Calculated properties

aqueous Si-O bond rupture in the Si(NHSiH3)(OSiH3)(OH)-OSiH3 cluster model of Si oxynitride with F⁻ as the etching species (3 further explicit waters, etchant at 1 mol/L, associative path) was studied in PBE0-D3(BJ)/SMD//B3LYP-D4 (remark: this method missed its lab check), where its effective activation Gibbs energy at 25 °C (maximum rise above the lowest preceding minimum, reactants included) equals 70.3 kJ/mol and its lg(k/s⁻¹) per bond from Eyring theory at 25 °C and c(etchant) = 1 mol/L equals 0.5.
Within ωB97M-V/SMD//B3LYP-D4, the aqueous cleavage of the Zn-O bond of Zn(OH)(H2O)2-OZn(OH)(H2O)2 (a cluster model of an oxide of In, Ga, Zn or Sn, such as IGZO or ITO) by F⁻ (3 further explicit waters, etchant at 1 mol/L, a path on which the metal first binds the new group) (remark: this method missed its lab check; the metal has fewer neighbors than in many solids, so may react far more easily than its film; the metal may hold too few waters; ωB97M-V's barriers on metals are below measured ones; forms with a further bridge, which can be much lower, were left out) is found to have an effective activation Gibbs energy at 25 °C (maximum rise above the lowest preceding minimum, reactants included) of 30.8 kJ/mol and a lg(k/s⁻¹) per bond from Eyring theory at 25 °C and c(etchant) = 1 mol/L of 7.4.
the hydrolysis of the B–F bond in [BF3–F]⁻ by H2O in aqueous solution (3 further explicit waters, in pure water, direct path with no adduct) was studied in DLPNO-CCSD(T)/CBS//B3LYP-D4 plus ωB97M-V/SMD solvation (remark: this method missed its lab check), where its effective activation Gibbs energy at 25 °C (maximum rise above the lowest preceding minimum, reactants included) equals 136.4 kJ/mol and its decadic logarithm of the Eyring–Polanyi rate per bond in s⁻¹ at 25 °C in neat water equals -11.1.
the aqueous cleavage of the In-O bond of In(OH)2(H2O)-OIn(OH)2(H2O) (a cluster model of In2O3) by two HF (3 further explicit waters, etchant at 1 mol/L, its parts already together, a path on which the metal first binds the new group) was studied in ωB97M-V/SMD//B3LYP-D4 (remark: this method missed its lab check; the metal has fewer neighbors than in many solids, so may react far more easily than its film; the metal may hold too few waters; ωB97M-V's barriers on metals are below measured ones; forms with a further bridge, which can be much lower, were left out), where its effective activation Gibbs energy at 25 °C (maximum rise above the lowest preceding minimum, reactants included) equals 41.8 kJ/mol and its log10 of the per-bond transition state theory rate in s⁻¹ at 25 °C with 1 M preformed etchant complex equals 5.5.
Within ωB97M-V/SMD//B3LYP-D4, the breaking of the Hf-O bond by HCl(aq) in hafnium silicate modeled as the cluster Hf(OH)3-OSi(OH)3 (3 further explicit waters, etchant at 1 mol/L, its parts already together, a path on which the metal first binds the new group) (remark: this method missed its lab check; rough, as its top isn't a saddle; the metal has fewer neighbors than in many solids, so may react far more easily than its film; the metal may hold too few waters; ωB97M-V's barriers on metals are below measured ones; forms with a further bridge, which can be much lower, were left out) is found to have an effective activation Gibbs energy at 25 °C (maximum rise above the lowest preceding minimum, reactants included) of 75.3 kJ/mol and a log10 of the per-bond transition state theory rate in s⁻¹ at 25 °C with 1 M preformed etchant complex of -0.4.
the aqueous cleavage of the Si-N bond of Si(OSiH3)2(OH)-NHSiH3 (a cluster model of silicon oxynitride) by water (helped by H3PO4) (3 further explicit waters, etchant at 1 mol/L, associative path) was studied in r2SCAN-D4/SMD//B3LYP-D4 (remark: this method missed its lab check; ωB97M-V's Si-N barriers are far below those from measured etch rates), where its effective activation Gibbs energy at 25 °C (maximum rise above the lowest preceding minimum, reactants included) equals 58.3 kJ/mol and its lg(k/s⁻¹) per bond from Eyring theory at 25 °C and c(etchant) = 1 mol/L equals 2.6.
Si–N bond cleavage by aqueous OH⁻ in the silicon nitride cluster model Si(OH)3-NHSiF3 (3 further explicit waters, etchant at 1 mol/L, associative path) was studied in r2SCAN-D4/SMD//B3LYP-D4 (remark: this method missed its lab check; a lower path may exist; ωB97M-V's Si-N barriers are far below those from measured etch rates), where its effective activation Gibbs energy at 25 °C (maximum rise above the lowest preceding minimum, reactants included) equals 81.5 kJ/mol and its lg(k/s⁻¹) per bond from Eyring theory at 25 °C and c(etchant) = 1 mol/L equals -1.5.
the aqueous cleavage of the Si-H bond of Si(GeH3)(SiH3)2-H (a cluster model of SiGe) by HF2⁻ (3 further explicit waters, etchant at 1 mol/L, an alternative to the lowest path found, associative path) was studied in ωB97M-V/C-PCM//B3LYP-D4 (remark: this method missed its lab check), where its effective activation Gibbs energy at 25 °C (maximum rise above the lowest preceding minimum, reactants included) equals 117.3 kJ/mol.
Within ωB97M-V/C-PCM//B3LYP-D4, H3PO4 attack on Ge(GeH3)3–OH (molecular model of germanium) in water with cleavage of the Ge–O bond (3 further explicit waters, etchant at 1 mol/L, associative path) (remark: this method missed its lab check; rough, as its top isn't a saddle) is found to have an effective activation Gibbs energy at 25 °C (maximum rise above the lowest preceding minimum, reactants included) of 69.7 kJ/mol and a lg(k/s⁻¹) per bond from Eyring theory at 25 °C and c(etchant) = 1 mol/L of 0.6.
the aqueous oxidation of the Si-Si bond of Si(SiH3)(OH)2-SiH3 (a cluster model of silicon) by peracetic acid with HF (3 further explicit waters, etchant at 1 mol/L, its parts already together, multistep oxidation) was studied in r2SCAN-D4/SMD//B3LYP-D4 (remark: this method missed its lab check), where its effective activation Gibbs energy at 25 °C (maximum rise above the lowest preceding minimum, reactants included) equals 56.8 kJ/mol and its log10 of the per-bond transition state theory rate in s⁻¹ at 25 °C with 1 M preformed etchant complex equals 2.8.
the aqueous cleavage of the Ge-Ge bond of GeF3-GeH3 (a cluster model of germanium) by water (3 further explicit waters, in pure water, associative path) was studied in r2SCAN-D4/SMD//B3LYP-D4 (remark: this method missed its lab check; ωB97M-V's barriers for Ge and SiGe are far above those from measured etch rates), where its effective activation Gibbs energy at 25 °C (maximum rise above the lowest preceding minimum, reactants included) equals 165.2 kJ/mol and its decadic logarithm of the Eyring–Polanyi rate per bond in s⁻¹ at 25 °C in neat water equals -16.1.
Within ωB97M-V/C-PCM//B3LYP-D4, the aqueous oxidation of the Si-Si bond of Si(SiH3)F2-SiH3 (a cluster model of silicon) by H2O2 with H3O⁺ (3 further explicit waters, etchant at 1 mol/L, its parts already together, multistep oxidation) (remark: this method missed its lab check) is found to have an effective activation Gibbs energy at 25 °C (maximum rise above the lowest preceding minimum, reactants included) of 105.2 kJ/mol and a log10 of the per-bond transition state theory rate in s⁻¹ at 25 °C with 1 M preformed etchant complex of -5.6.
the wet-etch reaction in which aqueous HF2⁻ breaks the Si-Si bond of silicon modeled as a SiH2(OH)-SiH2OH cluster (3 further explicit waters, etchant at 1 mol/L, an alternative to the lowest path found, associative path) was studied in ωB97M-V/SMD//B3LYP-D4 (remark: this method missed its lab check), where its effective activation Gibbs energy at 25 °C (maximum rise above the lowest preceding minimum, reactants included) equals 70.6 kJ/mol.
Si–O bond cleavage in Si(OSiH3)F2-OSiH3 (a cluster model of SiO2) by NH3 in aqueous solution (3 further explicit waters, etchant at 1 mol/L, associative path) was studied in LC-ωPBE-D3(BJ)/SMD//B3LYP-D4 (remark: this method missed its lab check), where its overall free-energy barrier ΔG‡ (25 °C, largest climb from the reactants or any earlier minimum, even an off-pathway one) equals 64.8 kJ/mol and its lg(k/s⁻¹) per bond from Eyring theory at 25 °C and c(etchant) = 1 mol/L equals 1.4.
Within ωB97M-V/C-PCM//B3LYP-D4, the HF-facilitated reaction of water with Si(OH)2F-F that breaks the Si–F bond in aqueous solution (3 further explicit waters, etchant at 1 mol/L, associative path) (remark: this method missed its lab check) is found to have an effective activation Gibbs energy at 25 °C (maximum rise above the lowest preceding minimum, reactants included) of 70.5 kJ/mol and a lg(k/s⁻¹) per bond from Eyring theory at 25 °C and c(etchant) = 1 mol/L of 0.4.
the aqueous cleavage of the Si-H bond of Si(BH3⁻)(SiH3)(OH)-H (a cluster model of silicon with boron) by HF2⁻ (3 further explicit waters, etchant at 1 mol/L, direct path with no adduct) was studied in ωB97M-V/C-PCM//B3LYP-D4 (remark: this method missed its lab check; continuum solvation is poor at so high a charge), where its effective activation Gibbs energy at 25 °C (maximum rise above the lowest preceding minimum, reactants included) equals 105.1 kJ/mol and its lg(k/s⁻¹) per bond from Eyring theory at 25 °C and c(etchant) = 1 mol/L equals -5.6.